Calculated properties

Calculations on SiH3 adsorbed on Si-terminated NiSi2(111) precovered with 1.7 PF3 per nm² (1.15 nm² cell) with rev-vdW-DF2 (remark: an adsorbed state may be short-lived) yield a shortest bond from adsorbate Si to surface Si of 2.34 Å and a Si-H bond length within the adsorbate of 1.50 Å.
With rev-vdW-DF2, we obtain for SiH2CH3 adsorbed on the N(CH3)2-precovered Si-terminated NbSi2(10-12) surface (3.9 N(CH3)2/nm²) (slab area 1.53 × 10⁻¹⁴ cm² per cell) (remark: the surface itself rearranges) a shortest bond from adsorbate Si to surface Si of 2.48 Å, a shortest bond from adsorbate Si to surface Nb of 2.62 Å, a shortest bond from adsorbate H to surface Nb of 1.86 Å, a C-H bond length within the adsorbate of 1.10 Å, a C-Si bond length within the adsorbate of 1.90 Å and a longest Si-H bond length within the adsorbate of 1.75 Å.
Calculations on SiCl adsorbed on the Si-terminated Mo3Si(110) surface pre-covered by 11.8 O nm⁻² (slab area 1.35 × 10⁻¹⁴ cm² per cell) with rev-vdW-DF2 (remark: the surface itself rearranges; the layer rearranges into a higher form than its reference, and a lower one may exist; an adsorbed state may be short-lived; the layer has a lower arrangement that the search missed) yield a shortest bond from adsorbate Si to surface Si of 2.48 Å, a shortest bond from adsorbate Si to surface Mo of 2.49 Å and a Si-Cl bond length within the adsorbate of 2.06 Å.
With rev-vdW-DF2, we obtain for SiH2CH3 adsorbate on delta-Ni2Si(100) indexed with b < a < c, Ni termination, precovered with Si at 13.4 nm⁻² (slab area 1.05 × 10⁻¹⁴ cm² per cell) (remark: the surface itself rearranges) a shortest bond from adsorbate Si to surface Si of 2.36 Å, a C-H bond length within the adsorbate of 1.10 Å, a C-Si bond length within the adsorbate of 1.89 Å and a Si-H bond length within the adsorbate of 1.50 Å.
Calculations on SiH3 adsorbed on Ni/Si-terminated NiSi(111) precovered with 1.7 CH2CHCH2 per nm² (1.16 nm² cell) with rev-vdW-DF2 yield a shortest bond from adsorbate Si to surface Si of 2.36 Å and a Si-H bond length within the adsorbate of 1.50 Å.
Calculations on a SiH2CH3 surface species on C54-TiSi2(131) with Si and Ti in the outermost layer (axis lengths a < b < c) with rev-vdW-DF2 yield a shortest bond from adsorbate Si to surface Si of 2.49 Å, a shortest bond from adsorbate Si to surface Ti of 2.77 Å, a shortest bond from adsorbate H to surface Ti of 1.90 Å, a C-H bond length within the adsorbate of 1.10 Å, a C-Si bond length within the adsorbate of 1.90 Å and a longest Si-H bond length within the adsorbate of 1.69 Å.